DFT results

When a pair made of a germanium substitutional on zirconium and a germanium substitutional on zirconium (Ge_{Zr}–Ge_{Zr}) in m-ZrO2 (charge -1, spin 1/2, about C1 symmetry, nucleus: Zr with 7 O at 2.05 to 2.27 Å, 3.64 Å from the atom with the most spin) is calculated with DFT-HSE06 (remark: this charge is never the stable one; the isotropic part lacks core polarization), the axial ⁹¹Zr hyperfine coupling b (A∥ = a + 2b) is -1.21 MHz.
When C on O's site next to Sr on Hf's site in HfZrO4 in Pc (polar orthorhombic phase, Hf and Zr in alternate (001) planes, charge -1, spin 1/2, on the O site with 2 Hf and 1 Zr at a mean 2.11 Å, about C1 symmetry, nucleus: Zr with 7 O at 2.05 to 2.30 Å, 3.55 Å from the atom with the most spin) is calculated with r2SCAN on HSE06 geometries (remark: the isotropic part lacks core polarization; in a test radical the isotropic part was over 25% off the all-electron value), the axial ⁹¹Zr hyperfine coupling b (A∥ = a + 2b) is -1.30 MHz.